{"formula": "Lu1 O6 Sc1 Y2", "sg": "P3m1", "case": "P3m1 ordered phase, 10% dissimilar pairs", "xc": "GGA-PBE", "energy relative to the P3m1 order with 20% unlike pairs [meV/atom]": -1.528}
{"formula": "S2 Se1 Te1 Zn4", "sg": "P3m1", "case": "P3m1 ordered phase, 10% dissimilar pairs", "xc": "GGA-PBE", "remark": "doubtful: it includes the strain energy of another functional's geometry", "energy relative to the P3m1 order with 20% unlike pairs [meV/atom]": -1.290}
{"formula": "Hf2 S1 Se2 Te1", "sg": "P3m1", "case": "P3m1 ordered phase, 10% dissimilar pairs", "xc": "GGA-PBE", "remark": "doubtful: it includes the strain energy of another functional's geometry", "energy relative to the P3m1 order with 20% unlike pairs [meV/atom]": -4.005}
{"formula": "Hg4S2SeTe", "sg": "P3m1", "case": "P3m1 order with 40% unlike pairs", "xc": "Stillinger-Weber (force field)", "energy relative to the P3m1 order with 20% unlike pairs [meV/atom]": 0.136}
{"formula": "Al2 Ga1 N4 Sc1", "sg": "P3m1", "case": "P3m1 ordered phase, 30% dissimilar pairs", "xc": "HSEsol", "remark": "doubtful: it includes the strain energy of another functional's geometry", "energy relative to the P3m1 order with 20% unlike pairs [meV/atom]": 4.699}
{"formula": "Cd1 Hg1 S4 Zn2", "sg": "P3m1", "case": "P3m1 ordered phase, 30% dissimilar pairs", "xc": "GGA-PBE", "remark": "doubtful: it includes the strain energy of another functional's geometry", "energy relative to the P3m1 order with 20% unlike pairs [meV/atom]": 0.949}
{"formula": "Al2 Ga1 In1 Sb4", "sg": "P3m1", "case": "P3m1 ordered phase, 30% dissimilar pairs", "xc": "MACE-MPA-0 (machine-learned potential)", "energy relative to the P3m1 order with 20% unlike pairs [meV/atom]": -0.976}
{"formula": "Cd1 Mg2 Te4 Zn1", "sg": "P3m1", "case": "P3m1 ordered phase, 10% dissimilar pairs", "xc": "LDA", "remark": "doubtful: the cell isn't fully relaxed", "energy relative to the P3m1 order with 20% unlike pairs [meV/atom]": -0.302}
{"formula": "ordered MoS1.5Te0.5", "sg": "P-6m2", "case": "P3m1 ordered phase, 15% dissimilar pairs", "xc": "MACE-MPA-0+D3(BJ) (machine-learned potential)", "energy relative to the P3m1 order with 20% unlike pairs [meV/atom]": -1.755}
{"formula": "S1 Se1 Sn1", "sg": "P3m1", "case": "P3m1 ordered phase, 40% dissimilar pairs", "xc": "PBE+D3(BJ)", "energy relative to the P3m1 order with 20% unlike pairs [meV/atom]": 1.495}
{"formula": "Cd1 Mg1 O4 Zn2", "sg": "P3m1", "case": "P3m1 ordered phase, 40% dissimilar pairs", "xc": "MACE-MPA-0 (machine-learned potential)", "energy relative to the P3m1 order with 20% unlike pairs [meV/atom]": -3.666}
{"formula": "Hf2 S1 Se1 Te2", "sg": "P3m1", "case": "P3m1 ordered phase, 30% dissimilar pairs", "xc": "PW91", "remark": "doubtful: it includes the strain energy of another functional's geometry", "energy relative to the P3m1 order with 20% unlike pairs [meV/atom]": 5.909}
{"formula": "ordered PtS1.4Se0.6", "sg": "P3m1", "case": "P3m1 ordered phase, 10% dissimilar pairs", "xc": "MACE-MPA-0 (machine-learned potential)", "remark": "doubtful: it includes the strain energy of another functional's geometry", "energy relative to the P3m1 order with 20% unlike pairs [meV/atom]": -4.501}
{"formula": "As1 Sb1 Si2 Te5", "sg": "P3m1", "case": "P3m1 ordered phase, 30% dissimilar pairs", "xc": "rev-vdW-DF2", "energy relative to the P3m1 order with 20% unlike pairs [meV/atom]": -2.221}
{"formula": "Mg2CdZnO4", "sg": "P3m1", "case": "P3m1 order with 30% unlike pairs", "xc": "r²SCAN", "energy relative to the P3m1 order with 20% unlike pairs [meV/atom]": 3.587}
{"formula": "Nb2S3Se", "sg": "P-6m2", "case": "P3m1 order with 15% unlike pairs", "xc": "PET-OMat-S (machine-learned potential)", "remark": "doubtful: it includes the strain energy of another functional's geometry", "energy relative to the P3m1 order with 20% unlike pairs [meV/atom]": 4.795}
{"formula": "Cd4 S1 Se1 Te2", "sg": "P3m1", "case": "P3m1 ordered phase, 40% dissimilar pairs", "xc": "Stillinger-Weber (force field)", "energy relative to the P3m1 order with 20% unlike pairs [meV/atom]": -0.040}
{"formula": "Ge2 Pb1 Sn1 Te5", "sg": "P3m1", "case": "P3m1 ordered phase, 10% dissimilar pairs", "xc": "GGA-PBE", "remark": "doubtful: it includes the strain energy of another functional's geometry", "energy relative to the P3m1 order with 20% unlike pairs [meV/atom]": 6.504}
{"formula": "Nb2Se3Te", "sg": "P-6m2", "case": "P3m1 order with 15% unlike pairs", "xc": "GGA-PBEsol", "remark": "doubtful: it includes the strain energy of another functional's geometry", "energy relative to the P3m1 order with 20% unlike pairs [meV/atom]": 2.871}
{"formula": "Ge2BiAsTe5", "sg": "P3m1", "case": "P3m1 order with 30% unlike pairs", "xc": "HSEsol", "remark": "doubtful: it includes the strain energy of another functional's geometry", "energy relative to the P3m1 order with 20% unlike pairs [meV/atom]": 0.485}
{"formula": "Bi1 Ga1 Ge2 Te5", "sg": "P3m1", "case": "P3m1 ordered phase, 10% dissimilar pairs", "xc": "SCAN", "remark": "doubtful: it includes the strain energy of another functional's geometry", "energy relative to the P3m1 order with 20% unlike pairs [meV/atom]": 8.716}
{"formula": "Cd2 Hg1 S4 Zn1", "sg": "P3m1", "case": "P3m1 ordered phase, 40% dissimilar pairs", "xc": "GGA-PBEsol", "energy relative to the P3m1 order with 20% unlike pairs [meV/atom]": 1.509}
{"formula": "Ge2SbGaTe5", "sg": "P3m1", "case": "P3m1 order with 10% unlike pairs", "xc": "PET-OMat-S (machine-learned potential)", "remark": "doubtful: it includes the strain energy of another functional's geometry", "energy relative to the P3m1 order with 20% unlike pairs [meV/atom]": 17.61}
{"formula": "Cd2 Hg1 Te6 Zn3", "sg": "P3m1", "case": "P3m1 ordered phase, 10% dissimilar pairs", "xc": "GGA-PBEsol", "energy relative to the P3m1 order with 20% unlike pairs [meV/atom]": -0.299}